When monoclinic PtVSe3Te (space group Pm, No. 6) is calculated with HSE06+D3(BJ), the net magnetic moment is 0.2 μB per atom.